TiMnCo<sub>6</sub> [P4/mmm], +1.5% equibiaxial strain in (001)
functional: GGA-PBEsol
remark: doubtful
electronic DOS in a window of about ±0.2 eV centered on the Fermi energy: 1.135 states/eV per atom
spin polarization around the Fermi energy: -38.78 %
largest on-site spin moment: 2.121 μB
strain energy E<sub>s</sub>: 3.365 meV atom⁻¹
mean biaxial stress (tension positive): 3.017 GPa

La<sub>5</sub>Ag<sub>4</sub>Cd [P4/mmm]
functional: GGA-PBEsol
electronic DOS in a window of about ±0.2 eV centered on the Fermi energy: 1.122 states/eV per atom

SrCoSb [P63/mmc], on the lattice of SrPdSb
functional: PBEsol+SOC
electronic DOS in a window of about ±0.2 eV centered on the Fermi energy: 1.630 states/eV per atom
largest on-site spin moment: 1.285 μB
largest absolute orbital contribution to an atom's magnetic moment: 0.198 μB

CoAl<sub>8</sub> [I4/mmm]
functional: BEEF-vdW
electronic DOS in a window of about ±0.2 eV centered on the Fermi energy: 0.549 states/eV per atom

Ta<sub>5</sub>C<sub>3</sub>As<sub>2</sub> [R-3m], constrained to the Ta<sub>5</sub>C<sub>3</sub>P<sub>2</sub> lattice
functional: optB88-vdW
electronic DOS in a window of about ±0.2 eV centered on the Fermi energy: 0.392 states/eV per atom

Zr<sub>2</sub>InN [P6<sub>3</sub>/mmc], under uniaxial strain of +1% in the [0001] direction
functional: r²SCAN
electronic DOS in a window of about ±0.2 eV centered on the Fermi energy: 0.403 states/eV per atom
strain energy E<sub>s</sub>: 0.956 meV atom⁻¹
longitudinal stress in uniaxial tension (+) or compression (−): 1.732 GPa

SrCuGa [P63/mmc]
functional: WC
electronic DOS in a window of about ±0.2 eV centered on the Fermi energy: 0.783 states/eV per atom

In<sub>3</sub>AlAs<sub>4</sub> [R-3m]
functional: LDA
remark: doubtful
electronic DOS in a window of about ±0.2 eV centered on the Fermi energy: 0.518 states/eV per atom